Computed values

Formula; Symmetry; System; lab value; Method; Result
FeCoPd2(110) surface; Pmmm, orthorhombic; 8.7 Å slab; -; DFT (PBE); net magnetic moment 1.41 μB/atom
ferroelectric lithium metaniobate(11-20) surface; -; 7.7 Å slab; LiNbO3 (R3c): electron affinity 1.5 eV; DFT (PBE); electron affinity 4.44 eV